Simulation summary

Calculations on a Ta_Al center in alpha-alumina (R-3c) with r2SCAN (remark: the spin is unsure) yield a m_loc(Ta), q = 0, PAW-sphere projection of 1.42 μB, a m_loc(Ta), q = -1, PAW-sphere projection of 1.99 μB and a m_loc(Ta), q = -2, PAW-sphere projection of 1.33 μB.
Calculations on Ta on Al's site in Al7BN8 (Cm) (an ordered alloy, on the 4b site with 4 N neighbours at a mean 1.90 Å) with r2SCAN (remark: the spin is unsure) yield a m_loc(Ta), q = -1, PAW-sphere projection of 0.46 μB and a m_loc(Ta), q = -3, PAW-sphere projection of 0.45 μB.